Simulation summary

Crystal & Case & Method & E$_{vac}$ − E$_{F}$ [eV] \\
\hline
IrTiSi$_{2}$ & film with its surfaces parallel to the (010) planes, thickness: approx. 9 Å, indexing: ordered cell, substitution: Ge for outermost Si & DFT (PBE) & 4.41 \\